First-principles data

- NiCo4Ge2 (No. 166), (0001)-plane biaxial strain: -1.5%: BEEF-vdW magnetic moment 0.29 μB per atom
- In2Si2O7 (C2/m), -4.5% biaxial strain in the (010) plane: DD-RSH-CAM theoretical lowest direct bandgap 6.630 eV
- WPO5 (C2/c): PET-MAD-S 1.6 (machine-learned potential) (remark: doubtful: it relaxed to a cell whose proportions differ from the given one's by over 8%; without LO-TO splitting) highest Γ-point phonon frequency 1009 1/cm
- Li4SrCS (No. 187): HSEsol theoretical band gap Eg 0.86 eV